DFT results

SevenNet-l3i5 (machine-learned potential) predicts that LaScCN$_2$O$_2$ (space group P3m1, #156) has an elastic tensor component C$_{44}$ of 13.96 GPa, a Poisson's ratio from the Hill-averaged bulk and shear moduli of 0.428, an isotropic aggregate V$_P$ of 5.715 km s⁻¹, a v$_t$ (polycrystal) of 2.024 km s⁻¹ and a Debye characteristic temperature from elastic data of 281.8 K.
MACE-MPA-0 (machine-learned potential) gives AgCa$_2$GaTe$_4$ (space group I$\bar{4}$2m, #121) an elastic tensor component C$_{44}$ of 5.73 GPa, a Poisson's ratio from the Hill-averaged bulk and shear moduli of 0.409, an isotropic aggregate V$_P$ of 3.034 km s⁻¹, a v$_t$ (polycrystal) of 1.191 km s⁻¹ and a Debye characteristic temperature from elastic data of 118.9 K.
SevenNet-0 (machine-learned potential) gives CaTi$_2$Cu$_3$ (space group P4/mmm, #123) an elastic tensor component C$_{44}$ of 22.73 GPa, a Poisson's ratio from the Hill-averaged bulk and shear moduli of 0.391, an isotropic aggregate V$_P$ of 4.514 km s⁻¹, a v$_t$ (polycrystal) of 1.911 km s⁻¹ and a Debye characteristic temperature from elastic data of 251.6 K.
PET-OMat-S (machine-learned potential) gives Nb3Co2Cu (space group P-3m1) an elastic tensor component C$_{44}$ of 12.50 GPa, a Poisson's ratio from the Hill-averaged bulk and shear moduli of 0.410, an isotropic aggregate V$_P$ of 5.027 km s⁻¹, a v$_t$ (polycrystal) of 1.959 km s⁻¹ and a Debye characteristic temperature from elastic data of 270.6 K.
SevenNet-l3i5 (machine-learned potential) predicts that Fe$_2$RuAl$_3$ (space group P4/mmm, #123) has an elastic tensor component C$_{44}$ of 104.8 GPa, a Poisson's ratio from the Hill-averaged bulk and shear moduli of 0.286, an isotropic aggregate V$_P$ of 6.832 km s⁻¹, a v$_t$ (polycrystal) of 3.740 km s⁻¹ and a Debye characteristic temperature from elastic data of 538.4 K.
MACE-MPA-0 (machine-learned potential) predicts that SrNiSi (space group P4/nmm) has an elastic tensor component C$_{44}$ of 23.41 GPa, a Poisson's ratio from the Hill-averaged bulk and shear moduli of 0.244, an isotropic aggregate V$_P$ of 4.181 km s⁻¹, a v$_t$ (polycrystal) of 2.434 km s⁻¹ and a Debye characteristic temperature from elastic data of 283.4 K.
rVV10 gives AlZn$_3$GaSe$_6$ (space group R3m, #160) an elastic tensor component C$_{44}$ of 14.67 GPa and a Poisson's ratio from the Hill-averaged bulk and shear moduli of 0.331.
SevenNet-l3i5 (machine-learned potential) gives Zn2SnGeAs4 (space group I-4) an elastic tensor component C$_{44}$ of 25.03 GPa, a Poisson's ratio from the Hill-averaged bulk and shear moduli of 0.338, an isotropic aggregate V$_P$ of 3.974 km s⁻¹, a v$_t$ (polycrystal) of 1.967 km s⁻¹ and a Debye characteristic temperature from elastic data of 224.8 K.
PET-MAD-S 1.6 (machine-learned potential) predicts that Mg$_2$SeTe (space group R$\bar{3}$m, #166) has an elastic tensor component C$_{44}$ of 37.30 GPa, a Poisson's ratio from the Hill-averaged bulk and shear moduli of 0.222, an isotropic aggregate V$_P$ of 4.806 km s⁻¹, a v$_t$ (polycrystal) of 2.872 km s⁻¹ and a Debye characteristic temperature from elastic data of 331.2 K.
PET-OMat-S (machine-learned potential) gives Pd$_2$AuAl (space group P4/mmm, #123) an elastic tensor component C$_{44}$ of 61.46 GPa, a Poisson's ratio from the Hill-averaged bulk and shear moduli of 0.356, an isotropic aggregate V$_P$ of 4.215 km s⁻¹, a v$_t$ (polycrystal) of 1.994 km s⁻¹ and a Debye characteristic temperature from elastic data of 267.8 K.
MACE-MPA-0 (machine-learned potential) predicts that CsLuCdBr6 (space group P312) has an elastic tensor component C$_{44}$ of 4.58 GPa, a Poisson's ratio from the Hill-averaged bulk and shear moduli of 0.302, an isotropic aggregate V$_P$ of 2.159 km s⁻¹, a v$_t$ (polycrystal) of 1.150 km s⁻¹ and a Debye characteristic temperature from elastic data of 109.7 K.
SOGGA predicts that LaYPdZn (space group F$\bar{4}$3m, #216) has an elastic tensor component C$_{44}$ of 23.32 GPa, a Poisson's ratio from the Hill-averaged bulk and shear moduli of 0.368, an isotropic aggregate V$_P$ of 3.743 km s⁻¹, a v$_t$ (polycrystal) of 1.710 km s⁻¹ and a Debye characteristic temperature from elastic data of 202.6 K.
PET-OMAD-S (machine-learned potential) gives MgPt$_2$Al (space group P4/mmm, #123) an elastic tensor component C$_{44}$ of 87.18 GPa, a Poisson's ratio from the Hill-averaged bulk and shear moduli of 0.308, an isotropic aggregate V$_P$ of 4.557 km s⁻¹, a v$_t$ (polycrystal) of 2.400 km s⁻¹ and a Debye characteristic temperature from elastic data of 326.4 K.
PET-OMAD-S+D3(BJ) (machine-learned potential) predicts that Cu$_2$TlAlTe$_4$ (space group I$\bar{4}$2m, #121) has an elastic tensor component C$_{44}$ of 26.45 GPa, a Poisson's ratio from the Hill-averaged bulk and shear moduli of 0.350, an isotropic aggregate V$_P$ of 3.502 km s⁻¹, a v$_t$ (polycrystal) of 1.683 km s⁻¹ and a Debye characteristic temperature from elastic data of 186.1 K.
PET-OMat-S (machine-learned potential) gives TiNbAl$_2$ (space group P4/mmm, #123) an elastic tensor component C$_{44}$ of 114.1 GPa and a Poisson's ratio from the Hill-averaged bulk and shear moduli of 0.287.
PET-OMAD-S (machine-learned potential) gives Be$_3$ZnS$_2$Se$_2$ (space group R3m, #160) an elastic tensor component C$_{44}$ of 42.69 GPa, a Poisson's ratio from the Hill-averaged bulk and shear moduli of 0.250, an isotropic aggregate V$_P$ of 6.030 km s⁻¹, a v$_t$ (polycrystal) of 3.481 km s⁻¹ and a Debye characteristic temperature from elastic data of 449.1 K.
SevenNet-0 (machine-learned potential) gives RbHgInF$_6$ (space group P312, #149) an elastic tensor component C$_{44}$ of 8.71 GPa, a Poisson's ratio from the Hill-averaged bulk and shear moduli of 0.321, an isotropic aggregate V$_P$ of 2.675 km s⁻¹, a v$_t$ (polycrystal) of 1.375 km s⁻¹ and a Debye characteristic temperature from elastic data of 166.8 K.
LDA gives Al2S2Te (space group I41md) an elastic tensor component C$_{44}$ of 23.65 GPa, a highest Γ-point phonon frequency of the simulation cell of 482.0 1/cm, a Poisson's ratio from the Hill-averaged bulk and shear moduli of 0.215, an isotropic aggregate V$_P$ of 4.172 km s⁻¹, a v$_t$ (polycrystal) of 2.514 km s⁻¹ and a Debye characteristic temperature from elastic data of 286.9 K.
PET-MAD-S 1.6 (machine-learned potential) gives Hf2InN (space group P63/mmc) an elastic tensor component C$_{44}$ of 83.97 GPa, a Poisson's ratio from the Hill-averaged bulk and shear moduli of 0.219, an isotropic aggregate V$_P$ of 4.505 km s⁻¹, a v$_t$ (polycrystal) of 2.703 km s⁻¹ and a Debye characteristic temperature from elastic data of 347.1 K.
PET-OMAD-S (machine-learned potential) gives MgZn$_4$Te$_5$ (space group I$\bar{4}$, #82) an elastic tensor component C$_{44}$ of 27.57 GPa, a Poisson's ratio from the Hill-averaged bulk and shear moduli of 0.306, an isotropic aggregate V$_P$ of 3.707 km s⁻¹, a v$_t$ (polycrystal) of 1.960 km s⁻¹ and a Debye characteristic temperature from elastic data of 212.2 K.
MACE-MPA-0 (machine-learned potential) predicts that Sc$_3$ZnO (space group P6$_3$/m, #176) has an elastic tensor component C$_{44}$ of 15.91 GPa, a Poisson's ratio from the Hill-averaged bulk and shear moduli of 0.325, an isotropic aggregate V$_P$ of 5.712 km s⁻¹, a v$_t$ (polycrystal) of 2.910 km s⁻¹ and a Debye characteristic temperature from elastic data of 378.7 K.
PET-OMat-S (machine-learned potential) gives RuCoGa2 (space group P4/mmm) an elastic tensor component C$_{44}$ of 97.04 GPa, a Poisson's ratio from the Hill-averaged bulk and shear moduli of 0.298, an isotropic aggregate V$_P$ of 5.576 km s⁻¹, a v$_t$ (polycrystal) of 2.994 km s⁻¹ and a Debye characteristic temperature from elastic data of 422.7 K.
SevenNet-l3i5 (machine-learned potential) predicts that ZrCo2BSi (space group I4mm) has an elastic tensor component C$_{44}$ of 80.97 GPa, a Poisson's ratio from the Hill-averaged bulk and shear moduli of 0.333, an isotropic aggregate V$_P$ of 6.780 km s⁻¹, a v$_t$ (polycrystal) of 3.394 km s⁻¹ and a Debye characteristic temperature from elastic data of 497.1 K.
MACE-MPA-0 (machine-learned potential) predicts that BaAuIn$_5$ (space group P4/mmm, #123) has an elastic tensor component C$_{44}$ of 17.73 GPa, a Poisson's ratio from the Hill-averaged bulk and shear moduli of 0.286, an isotropic aggregate V$_P$ of 2.889 km s⁻¹, a v$_t$ (polycrystal) of 1.583 km s⁻¹ and a Debye characteristic temperature from elastic data of 172.8 K.